Simulation summary

1. PSG with a cation fraction P/(P + Si) of 1/9 (model Si32P4O74), reaction Si-O + HCl → Si-Cl + H-O of one molecule with one Si-O bond, for one 1.63 Å Si–O bond chosen for its low-energy transition state, attacked Si coordinated by 4 O, leaving O by 2 Si, Si–O–Si angle 137°: transition-state theory on r²SCAN+rVV10 (remark: not checked against measurements; the glass is a bond-switching model; may be several orders of magnitude too high; the highest of 2 saddles; rough, as the saddle's unstable mode wasn't resolved; no tunnelling or back reaction) log10 of the rate constant in s⁻¹ (once the molecule is beside the bond, 25 °C) -8.2, log10 of the rate per bond in s⁻¹ (in equilibrium with the gas at 1 bar, 25 °C) -8.6
2. gas-phase reaction cyclo[C(CH3)(SiI3)CHCHCHCH] → cyclo[C(CH2)CHCHCHCH] + SiHI3: transition-state theory on ωB97M(2)//PBE0-D3(BJ) with Lindemann falloff (remark: the same calculation in ωB97M-V missed its lab check on main-group rates) log10 of the rate constant in s⁻¹ (300 °C, in 100 Pa of N2) -17.1
3. O diffusion into the Cu(111) surface, θ_O = 2.0 atoms/nm², lowest surface minimum → lowest subsurface minimum ≤ 2.15 Å deep: rev-vdW-DF2 + harmonic transition-state theory log10 of the rate constant in s⁻¹ (200 °C) -2.9, log10 of the rate constant in s⁻¹ (300 °C) -0.2, log10 of the rate constant in s⁻¹ (400 °C) 1.8
4. subsurface H migration toward the Si-terminated (112) surface of tetragonal-phase WSi2, 1.2 × 10¹⁴ H atoms/cm², from the preferred site 2.15–4.3 Å deep to the preferred subsurface site in the top 2.15 Å, tunneling not included: r²SCAN+rVV10 + harmonic transition-state theory on rescaled rev-vdW-DF2 geometries and vibrations (remark: not checked against measurements) log10 of the rate constant in s⁻¹ (200 °C) 12.8, log10 of the rate constant in s⁻¹ (300 °C) 12.9, log10 of the rate constant in s⁻¹ (400 °C) 13.0
5. amorphous silicon nitride with 20 at.% incorporated H (SiN:H, simulated as Si44N62H26), reaction Si-H + CH3OH → Si-OCH3 + H2 of one molecule with one Si-H bond, single site chosen for low product energy, bond length: 1.49 Å, attacked Si coordination: 1 H + 3 N, leaving H coordination: 1 Si: transition-state theory on r²SCAN+rVV10 (remark: not checked against measurements; the glass is a bond-switching model; may be several orders of magnitude too high; no tunnelling or back reaction) log10 of the rate constant in s⁻¹ (once the molecule is beside the bond, 25 °C) -22.2, log10 of the rate per bond in s⁻¹ (in equilibrium with the gas at 1 bar, 25 °C) -22.2
6. borophosphosilicate glass (BPSG) with 3 B and 2 P atoms per 14 Si atoms (Si28B6P4O75 cell), reaction P-O + H2 → P-H + H-O of one molecule with one P-O bond, one 1.57 Å bond screened for low product energy, nearest neighbours 4 O for the attacked P and 1 P plus 1 Si for the leaving O, whose bond angle is 163°: transition-state theory on r²SCAN+rVV10 (remark: not checked against measurements; the glass is a bond-switching model; may be several orders of magnitude too high; the highest of 2 saddles; the H passes by way of another atom; a higher saddle may lie on the way; no tunnelling or back reaction) log10 of the rate constant in s⁻¹ (once the molecule is beside the bond, 25 °C) -27.2, log10 of the rate per bond in s⁻¹ (in equilibrium with the gas at 1 bar, 25 °C) -30.7
7. outward diffusion of H at the Al-terminated Al3Ta(110) surface, the most weakly bound atom of an adsorbed layer of 10.0 H atoms/nm² (7 per cell), with the others left on the surface, from its most stable site 2.15 to 5 Å deep to that up to 2.15 Å deep, no tunneling: RPBE + harmonic transition-state theory on rescaled rev-vdW-DF2 geometries and vibrations (remark: not checked against measurements; a lower route may have been missed) log10 of the rate constant in s⁻¹ (200 °C) 3.1, log10 of the rate constant in s⁻¹ (300 °C) 4.8, log10 of the rate constant in s⁻¹ (400 °C) 6.1
8. hydrogenated amorphous silicon carbonitride (SiCN:H) with 39% H (modelled as Si36N22C28H54), reaction Si-N + NH3 → Si-NH2 + H-N of one molecule with one Si-N bond, at one 1.79 Å bond picked for a low product, with the attacked Si bonded to 4 N, and the leaving N to 3 Si at angles of 112° and 127° to the bond: transition-state theory on r²SCAN+rVV10 (remark: not checked against measurements; the glass is a bond-switching model; may be several orders of magnitude too high; no tunnelling or back reaction) log10 of the rate constant in s⁻¹ (once the molecule is beside the bond, 25 °C) -47.5, log10 of the rate per bond in s⁻¹ (in equilibrium with the gas at 1 bar, 25 °C) -47.6
9. outward hopping of atomic B at the Ru(0001) facet, boron at 1.7 atoms/nm², resurfacing from the most favorable site at most 2.15 Å deep to the most favorable surface site: r²SCAN+rVV10 + harmonic transition-state theory on rescaled rev-vdW-DF2 geometries and vibrations (remark: not checked against measurements) log10 of the rate constant in s⁻¹ (200 °C) 0.9, log10 of the rate constant in s⁻¹ (300 °C) 3.0, log10 of the rate constant in s⁻¹ (400 °C) 4.5
10. inward diffusion of H at the Pd(111) surface, 1.7 H atoms/nm², from its most stable site up to 2.15 Å deep to that 2.15 to 4.3 Å deep, no tunneling: BEEF-vdW + harmonic transition-state theory on rescaled rev-vdW-DF2 geometries and vibrations log10 of the rate constant in s⁻¹ (200 °C) 9.8, log10 of the rate constant in s⁻¹ (300 °C) 10.4, log10 of the rate constant in s⁻¹ (400 °C) 10.8
11. gas-phase reaction cyclo[C(CH2CH3)CH2CH2CH2CH] → cyclo[C(CH2CH3)CHCH2CHCH] + H2: transition-state theory on ωB97M-V//PBE0-D3(BJ) with Lindemann falloff (remark: this method missed its lab check on main-group rates) log10 of the rate constant in s⁻¹ (300 °C, in 100 Pa of N2) -10.0
12. amorphous Si42C10O64 cell representing H-free SiOC with 9 at.% C, reaction Si-O + H2 → Si-H + H-O of one molecule with one Si-O bond, scission of a representative 1.63 Å bond, with 4 O around the attacked silicon and 2 Si subtending 134° at the leaving oxygen: transition-state theory on r²SCAN+rVV10 (remark: not checked against measurements; the glass is a bond-switching model; may be several orders of magnitude too high; no tunnelling or back reaction) log10 of the rate constant in s⁻¹ (once the molecule is beside the bond, 25 °C) -30.3, log10 of the rate per bond in s⁻¹ (in equilibrium with the gas at 1 bar, 25 °C) -38.5
13. gas-phase reaction Ti(CH3)2Cp2 → Ti(CH2)Cp2 + CH4: transition-state theory on PBE0-D3(BJ) with Lindemann falloff (remark: the same calculation in ωB97M-V missed its lab check on main-group rates) log10 of the rate constant in s⁻¹ (300 °C, in 100 Pa of N2) 0.9
14. inward diffusion of H at the ferromagnetic Co(0001) surface, H areal density 2.1 nm⁻², initial state: most stable surface site, final state: most stable subsurface site no deeper than 2.15 Å, no tunneling: rev-vdW-DF2 + harmonic transition-state theory log10 of the rate constant in s⁻¹ (200 °C) 2.3, log10 of the rate constant in s⁻¹ (300 °C) 4.2, log10 of the rate constant in s⁻¹ (400 °C) 5.5
15. gas-phase reaction NCCHO → HCN + CO: transition-state theory on CCSD(T)//PBE0-D3(BJ) with Lindemann falloff (remark: the same calculation in ωB97M-V missed its lab check on main-group rates) log10 of the rate constant in s⁻¹ (300 °C, in 100 Pa of N2) -11.6
16. inward diffusion of N at the Si-terminated hexagonal MoSi2(10-11) surface, θ_N = 1.4 atoms/nm², lowest surface minimum → lowest subsurface minimum ≤ 2.15 Å deep: rev-vdW-DF2 + harmonic transition-state theory (remark: not checked against measurements) log10 of the rate constant in s⁻¹ (200 °C) 0.4, log10 of the rate constant in s⁻¹ (300 °C) 2.7, log10 of the rate constant in s⁻¹ (400 °C) 4.2
17. inward diffusion of O at the Si-terminated NbSi2(10-12) surface, the most weakly bound atom of an adsorbed layer of 4.9 O atoms/nm² (5 per cell), with the others left on the surface, from its most stable site on the surface to that up to 2.15 Å deep: BEEF-vdW + harmonic transition-state theory on rescaled rev-vdW-DF2 geometries and vibrations (remark: not checked against measurements; a lower route may have been missed; the saddle leads to a state with another adatom moved) log10 of the rate constant in s⁻¹ (200 °C) -8.1, log10 of the rate constant in s⁻¹ (300 °C) -4.4, log10 of the rate constant in s⁻¹ (400 °C) -1.8
18. gas-phase reaction Al(N(CH3)2)2(dmap) → AlH(N(CH3)2)(dmap) + CH3NCH2, dmap: 1-dimethylamino-2-propoxide: transition-state theory on PBE0-D3(BJ) with Lindemann falloff (remark: the same calculation in ωB97M-V missed its lab check on main-group rates) log10 of the rate constant in s⁻¹ (300 °C, in 100 Pa of N2) -6.4
19. penetration of atomic fluorine into the silicon-terminated (111) surface of CoSi2, 2.0 F/nm², most stable site at depth ≤ 2.58 Å → most stable site at 2.58–5.16 Å depth: BEEF-vdW + harmonic transition-state theory on rescaled rev-vdW-DF2 geometries and vibrations (remark: not checked against measurements; the thin clean slab is slightly more stable with its upper planes slid) log10 of the rate constant in s⁻¹ (200 °C) 6.7, log10 of the rate constant in s⁻¹ (300 °C) 7.7, log10 of the rate constant in s⁻¹ (400 °C) 8.5
20. gas-phase reaction CH3NHCH2CH2N(CH3)CH3 → CH3N(CH3)CH2CH2NCH2 + H2: transition-state theory on r²SCAN-D4//PBE0-D3(BJ) with Lindemann falloff (remark: the same calculation in ωB97M-V missed its lab check on main-group rates) log10 of the rate constant in s⁻¹ (300 °C, in 100 Pa of N2) -11.7
21. gas-phase reaction BHBr2 → BBr + HBr: transition-state theory on CCSD(T)//ωB97M-V with Lindemann falloff (remark: the same calculation in ωB97M-V missed its lab check on main-group rates; the saddle lies below the separated products) log10 of the rate constant in s⁻¹ (300 °C, in 100 Pa of N2) -18.0
22. out-diffusion of oxygen at the C54-TiSi2(111) surface with Si termination, axes a < b < c, 1.5 O atoms/nm², from its most stable site 2.15 to 4.3 Å deep to that up to 2.15 Å deep: RPBE + harmonic transition-state theory on rescaled rev-vdW-DF2 geometries and vibrations (remark: not checked against measurements; the clean surface is partly reconstructed) log10 of the rate constant in s⁻¹ (200 °C) 8.2, log10 of the rate constant in s⁻¹ (300 °C) 9.1, log10 of the rate constant in s⁻¹ (400 °C) 9.7
23. outward diffusion of B at the Ta(110) surface, 1.6 B atoms/nm², from its most stable site 2.15 to 4.3 Å deep to that up to 2.15 Å deep: BEEF-vdW + harmonic transition-state theory on rescaled rev-vdW-DF2 geometries and vibrations (remark: not checked against measurements) log10 of the rate constant in s⁻¹ (200 °C) -1.2, log10 of the rate constant in s⁻¹ (300 °C) 1.3, log10 of the rate constant in s⁻¹ (400 °C) 3.1
24. amorphous SiO2 containing one OH for every six silicon atoms (simulated as Si36O75H6), reaction Si-OH + HCl → Si-Cl + H2O of one molecule with one Si-OH bond, attack on the Si of one SiO4 unit, at a 1.62 Å bond selected for a low-lying product, leaving O attached to 1 H and 1 Si at an angle of 124°: transition-state theory on r²SCAN+rVV10 (remark: not checked against measurements; the glass is a bond-switching model; may be several orders of magnitude too high; no tunnelling or back reaction) log10 of the rate constant in s⁻¹ (once the molecule is beside the bond, 25 °C) -6.5, log10 of the rate per bond in s⁻¹ (in equilibrium with the gas at 1 bar, 25 °C) -9.9